Simulation summary

[r²SCAN+U] YCrB2O6 [R-3] (remark: the magnetic order is undecided): maximum atomic magnetic moment μ_max = 2.48 Bohr magnetons, J_s = 0.34 T, energy of the lowest non-ferromagnetic order relative to the ferromagnetic state = 0.0 meV per magnetic atom
[DFT (r2SCAN)] Fe5Ge [P-3m1], P_i defect (remark: with the framework broken): P binding energy (one added atom) = -2.19 eV
[hybrid DFT (HSE06)] Ga20Ag3KS32 [I-42m]: V/N = 23 Å^3/atom
[r²SCAN+U] CrCuO2 [R-3m]: net magnetization = 0.0 μ_B/atom
[r²SCAN+rVV10] ferroelectric perovskite TiCdO3 [Pna2_1]: density = 6.33 g cm⁻³, decomposition energy (negative if stable) = 15 meV per atom, E_coh per atom = 5.54 eV atom⁻¹; vs experiment: TiCdO3 (perovskite type, Pnma): density 6.33 g/cm³ (X-ray cell volume)
[r²SCAN+rVV10] In2SbTe [P4/mmm], face: (0 0 1): minimum surface energy among terminations of the (001) plane = 0.39 J m-2, work function Φ of the (001) surface (lowest-energy termination) = 4.48 eV
[r²SCAN+U] AgCeP4O12 [P2_1/c] (remark: the magnetic order is undecided): maximum atomic magnetic moment μ_max = 0.95 Bohr magnetons, J_s = 0.05 T, energy of the lowest non-ferromagnetic order relative to the ferromagnetic state = 0.0 meV per magnetic atom
[hybrid DFT (HSE06)] Ba3ZnON2 [P4/mmm]: computed bandgap energy = 1.3 eV
[DFT (r2SCAN)] Zn4AuZr [P6/mmm], (0001) surface (remark: on (0001), next to Au): r2SCAN NH3* dissociation barrier = 1.91 eV, activation barrier E_a for dissociative adsorption of NH3(g) calculated with the r2SCAN functional = 1.23 eV, r2SCAN TS energy for NH3 dissociation relative to the gas-phase molecule and clean surface = 1.234 eV
[r²SCAN+rVV10] hexagonal antiperovskite Ba3SbN, (21-30) surface (remark: perhaps lowered by a distortion): E_surf = 0.7 J m-2
[DFT (r2SCAN)] MoPaO5 [C2/c]: V/N = 14 Å^3/atom
[r²SCAN0] VAl7Y8O24 [P-1]: density = 5.46 g cm⁻³, decomposition energy (negative if stable) = 5 meV per atom
[r²SCAN+U+rVV10] FeNa2Cl4 [Pbam]: V/N = 22 Å^3/atom
[r²SCAN+rVV10] LaPd2Sb2 [P4/nmm]: ΔE_f = -1.0 eV atom⁻¹
[DFT (r2SCAN)] Ni12LaB6 [Cmc2_1]: ΔE_f = -0.4 eV atom⁻¹
[r²SCAN+rVV10] TcSn3Hg4Ag8Se16 [Cm]: ΔE_f = -0.2 eV atom⁻¹